DFT results

tetragonal diplatinum silicide, +1.5% uniaxial strain along [100]
functional: CHGNet 0.3.0 (machine-learned potential)
remark: doubtful
strain energy: 1.008 meV/atom
uniaxial stress σ (positive in tension): 1.414 GPa

ZrSiC2 in P3m1, +2.4% uniaxial strain along [11-20], other dimensions held
functional: DFT-PBEsol
strain energy: 5.926 meV/atom
uniaxial stress σ (positive in tension): 6.022 GPa

cubic magnesium silicide, -1.5% uniaxial strain along [001]
functional: r2SCAN+rVV10
strain energy: 1.843 meV/atom
uniaxial stress σ (positive in tension): -1.874 GPa

Y2C in R-3m, +3% uniaxial strain along [0001]
functional: PET-OMat-S (machine-learned potential)
strain energy: 4.704 meV/atom
uniaxial stress σ (positive in tension): 2.162 GPa

ScAlN2 in R-3m, +1.12% shear strain between [0001] and [11-20]
functional: PET-OMAD-S+D3(BJ) (machine-learned potential)
strain energy: 0.538 meV/atom
shearing stress (τ): 1.619 GPa

hexagonal diamond silicon in P63/mmc, +1.5% shear strain between [1-100] and [11-20]
functional: RPBE
strain energy: 0.963 meV/atom
shearing stress (τ): 0.992 GPa

AlB2-type scandium diboride, +3% shear strain between [11-20] and [0001]
functional: CHGNet 0.3.0 (machine-learned potential)
strain energy: 1.912 meV/atom
shearing stress (τ): 2.024 GPa

anti-rutile dititanium nitride, +3.6% biaxial strain in the (001) plane, other dimensions held
functional: MACE-MPA-0 (machine-learned potential)
strain energy: 39.49 meV/atom
direction-averaged in-plane stress σ_ip (positive for tension): 12.97 GPa

rutile-type ruthenium(IV) oxide, -0.5% uniaxial strain along [001]
functional: GFN1-xTB (tight binding)
strain energy: 0.267 meV/atom
uniaxial stress σ (positive in tension): -1.324 GPa

MgZnO2 in P-6m2, -2% biaxial strain in the (0001) plane
functional: CHGNet 0.3.0 (machine-learned potential)
strain energy: 6.702 meV/atom
direction-averaged in-plane stress σ_ip (positive for tension): -4.686 GPa

rock-salt lead selenide, +3% uniaxial strain along [001]
functional: DFT (LDA)
strain energy: 9.955 meV/atom
uniaxial stress σ (positive in tension): 3.731 GPa

Al2BP3 in P3m1, -2.4% biaxial strain in the (0001) plane
functional: DFT-PBEsol
strain energy: 12.85 meV/atom
direction-averaged in-plane stress σ_ip (positive for tension): -5.086 GPa